{"formula": "Sc5Mg2Pd2Ga", "sg": "P4/mbm, no. 127", "xc": "r2SCAN", "3d orbital population per Sc atom (occupied states)": 1.9, "occupied Sc 3d band center relative to the Fermi level [eV]": -1.62, "4d orbital population per Pd atom (occupied states)": 9.3, "occupied Pd 4d band center relative to the Fermi level [eV]": -3.99, "4s orbital population per Ga atom (occupied states)": 1.3, "occupied Ga 4s band center relative to the Fermi level [eV]": -6.42}
{"formula": "La3Pd4Al2", "sg": "C2/m, no. 12", "xc": "r2SCAN", "5d orbital population per La atom (occupied states)": 2.0, "occupied La 5d band center relative to the Fermi level [eV]": -2.19, "4f orbital population per La atom (occupied states)": 0.2, "occupied La 4f band center relative to the Fermi level [eV]": -2.07, "4d orbital population per Pd atom (occupied states)": 9.2, "occupied Pd 4d band center relative to the Fermi level [eV]": -3.49}
{"formula": "LaInS3", "sg": "P21/m", "xc": "r2SCAN", "5d orbital population per La atom (occupied states)": 1.7, "4f orbital population per La atom (occupied states)": 0.2, "La 4f-band center vs. VBM (occupied states) [eV]": -1.39, "5s orbital population per In atom (occupied states)": 0.9, "In 5s-band center vs. VBM (occupied states) [eV]": -6.08, "5p orbital population per In atom (occupied states)": 1.5}
{"formula": "L12 YPt3", "xc": "r2SCAN", "4d orbital population per Y atom (occupied states)": 2.2, "occupied Y 4d band center relative to the Fermi level [eV]": -3.35, "5d orbital population per Pt atom (occupied states)": 9.0, "occupied Pt 5d band center relative to the Fermi level [eV]": -3.01}
{"formula": "Bi3B6O14", "sg": "P1, no. 1", "xc": "r2SCAN", "6s orbital population per Bi atom (occupied states)": 1.8, "Bi 6s-band center vs. VBM (occupied states) [eV]": -8.35, "6p orbital population per Bi atom (occupied states)": 1.3, "Bi 6p-band center vs. VBM (occupied states) [eV]": -4.00, "2p orbital population per B atom (occupied states)": 1.0, "B 2p-band center vs. VBM (occupied states) [eV]": -5.86}
{"formula": "La3PdAg2In3", "sg": "P-62m", "xc": "r2SCAN", "5d orbital population per La atom (occupied states)": 2.2, "occupied La 5d band center relative to the Fermi level [eV]": -1.97, "4f orbital population per La atom (occupied states)": 0.2, "occupied La 4f band center relative to the Fermi level [eV]": -1.44, "4d orbital population per Pd atom (occupied states)": 9.2, "occupied Pd 4d band center relative to the Fermi level [eV]": -3.08}
{"formula": "Ni8SiP2", "sg": "Immm, no. 71", "xc": "r2SCAN", "3d orbital population per Ni atom (occupied states)": 8.9, "occupied Ni 3d band center relative to the Fermi level [eV]": -2.35, "3p orbital population per Si atom (occupied states)": 3.1, "occupied Si 3p band center relative to the Fermi level [eV]": -5.12, "3p orbital population per P atom (occupied states)": 3.8, "occupied P 3p band center relative to the Fermi level [eV]": -6.06}
{"formula": "Ni2As2O7", "sg": "P1, no. 1", "xc": "r²SCAN+U", "2p orbital population per O atom (occupied states)": 5.0, "O 2p-band center vs. VBM (occupied states) [eV]": -3.02}
{"formula": "Ti3NbS8", "sg": "R-3m", "xc": "r²SCAN+rVV10", "3d orbital population per Ti atom (occupied states)": 2.7, "4d orbital population per Nb atom (occupied states)": 3.8, "3p orbital population per S atom (occupied states)": 4.5, "occupied S 3p band center relative to the Fermi level [eV]": -3.36}
{"formula": "CrZnAl2", "sg": "P4/mmm, no. 123", "xc": "r2SCAN", "3d orbital population per Cr atom (occupied states)": 5.3, "occupied Cr 3d band center relative to the Fermi level [eV]": -1.92, "3d orbital population per Zn atom (occupied states)": 9.9, "occupied Zn 3d band center relative to the Fermi level [eV]": -7.84, "3p orbital population per Al atom (occupied states)": 2.6, "occupied Al 3p band center relative to the Fermi level [eV]": -3.99}
{"formula": "CaZnMn(AsO4)2(OH)·H2O", "sg": "P1, no. 1", "xc": "r²SCAN+U", "3d orbital population per Zn atom (occupied states)": 9.9, "Zn 3d-band center vs. VBM (occupied states) [eV]": -4.26, "3d orbital population per Mn atom (occupied states)": 4.9, "Mn 3d-band center vs. VBM (occupied states) [eV]": -3.59, "1s orbital population per H atom (occupied states)": 0.3, "H 1s-band center vs. VBM (occupied states) [eV]": -7.66}
{"formula": "La5Cu4AuAl15", "sg": "I4mm, no. 107", "xc": "r2SCAN", "5d orbital population per La atom (occupied states)": 2.4, "occupied La 5d band center relative to the Fermi level [eV]": -2.09, "4f orbital population per La atom (occupied states)": 0.1, "occupied La 4f band center relative to the Fermi level [eV]": -1.64, "3d orbital population per Cu atom (occupied states)": 9.7, "occupied Cu 3d band center relative to the Fermi level [eV]": -3.57}
{"formula": "Y2CuIn8", "sg": "P4/mmm, no. 123", "xc": "r2SCAN", "5p orbital population per In atom (occupied states)": 2.0, "occupied In 5p band center relative to the Fermi level [eV]": -3.34}
{"formula": "Nb2Ir2SnSi", "sg": "Pm", "xc": "r2SCAN", "5p orbital population per Sn atom (occupied states)": 2.9, "Sn 5p-band center vs. VBM (occupied states) [eV]": -2.96, "3p orbital population per Si atom (occupied states)": 2.9, "Si 3p-band center vs. VBM (occupied states) [eV]": -3.06}
{"formula": "Sr2ScIr4Ge3", "sg": "P-4m2, no. 115", "xc": "r2SCAN", "4p orbital population per Ge atom (occupied states)": 3.0, "occupied Ge 4p band center relative to the Fermi level [eV]": -3.86}
{"formula": "La6Ru2Ge", "sg": "C2/c, no. 15", "xc": "r2SCAN", "4s orbital population per Ge atom (occupied states)": 1.4, "occupied Ge 4s band center relative to the Fermi level [eV]": -7.87, "4p orbital population per Ge atom (occupied states)": 2.9, "occupied Ge 4p band center relative to the Fermi level [eV]": -1.69}